Simulation summary

compound & case & method & remark & energy of the +1/0 charge transition level above the valence-band maximum of germanium [eV] \\
\hline
a Ge dangling bond (backed by three O) near the interface of GeO2 on Ge(111) & 5.9 Å into the amorphous GeO2 from interface 2 & TASK & one site in one model; its depth differs with its charge; the same calculation in HSE06 missed its lab check & 0.09 \\